At the rev-vdW-DF2 level, Ni(tmeda)Cl2 adsorbed on Ni/Si-terminated NiSi(111) precovered with 2.6 N(CH3)2 per nm² (1.54 nm² cell, tmeda: tetramethylethylenediamine) (remark: an adsorbed state may be short-lived) shows a longest Ni–N bond in the adsorbed species of 2.00 Å, a longest C–N bond in the adsorbed species of 1.49 Å, a carbon–carbon bond length in the adsorbate of 1.51 Å and a longest Ni–Cl bond in the adsorbed species of 2.17 Å.